Computed values

Sn2GeSiO8 in Cmm2, under biaxial strain of +2% in the (001) plane | DFT-PBE | CBM effective mass: 0.21 m₀